First-principles data

r2SCAN+rVV10 predicts that FE Hf₀.₅Zr₀.₅O₂(001) (Pca2_1) between (001)-oriented iridium plates with no voltage across them (8 cation planes thick, ordered alloy, fcc Ir strained to fit the film, abrupt single-domain model, polarization counted from cubic fluorite, at the interface that the polarization points away from) (remark: not checked against measurements; the electrode is strained by up to 7.4%; an electrode reconstructed) has an areal density of O(film)–Ir(electrode) contacts of 11.4 per nm², a shortest contact distance between film O and electrode Ir atoms of 1.96 angstrom, an average O(film)–Ir(electrode) contact distance of 2.05 angstrom, an areal density of Zr(film)–Ir(electrode) contacts of 7.6 per nm², a shortest contact distance between film Zr and electrode Ir atoms of 2.99 angstrom and an average Zr(film)–Ir(electrode) contact distance of 3.19 angstrom. r2SCAN+rVV10 gives an MFM capacitor at V = 0 (film: Pca21 HfO₂ (001), both electrodes: Ir (111)) (8 cation planes thick, fcc Ir strained to fit the film, abrupt single-domain model, polarization counted from cubic fluorite, at the interface that the polarization points away from) (remark: not checked against measurements; the electrode is strained by up to 6.4%) an areal density of O(film)–Ir(electrode) contacts of 7.6 per nm², a shortest contact distance between film O and electrode Ir atoms of 1.98 angstrom, an average O(film)–Ir(electrode) contact distance of 1.98 angstrom, an areal density of Hf(film)–Ir(electrode) contacts of 22.9 per nm², a shortest contact distance between film Hf and electrode Ir atoms of 3.43 angstrom and an average Hf(film)–Ir(electrode) contact distance of 3.54 angstrom.